Simulation summary

- Cd5S6Zn (Pm, monoclinic), cadmium-site indium (InCd) (site 1 of 5), 1 in every 20 substituted: HSE substitution energy E_sub 1.2 eV
- Hf3S9TeZr2, sulfur-site bismuth (BiS) (site 3 of 9) in a sheet, 1 in every 18 substituted: optB88-vdW (remark: doubtful) work function φ 5.3 eV
- Mg3WO6 (R-3): PET-OMat-S (machine-learned potential) G_VRH 64.02 GPa, VRH Young's modulus 164.8 GPa, elastic stiffness constant C11 225.4 GPa, elastic stiffness constant C12 90.17 GPa, elastic stiffness constant C13 85.72 GPa, elastic stiffness constant C33 190.4 GPa
- Ba3Nb4O12 (Im-3m, cubic): HISS (remark: doubtful) DOS within ~0.4 eV of E_F 0.147 states/eV per atom
- C3W2Zr2 (R-3m, rhombohedral), (11-20) facet, 6.3 Å thin film: HSE calculated bandgap energy 0.0 eV
- ScSnO2 (R-3m), As substituting for Sn, 1 in 7: GGA-PBEsol substitution energy E_sub 0.7 eV
- Br2CsORb3 (Immm, orthorhombic): TPSS (remark: doubtful: it includes the strain energy of another functional's geometry) formation enthalpy -1.5 eV/atom
- Nb2O8TiZn (P2, monoclinic), neutral titanium self-interstitial (Ti_i), 24-atom simulation cell: r²SCAN total magnetization of the cell 2.035 μB, highest spin magnetic moment among all atomic sites 0.689 μB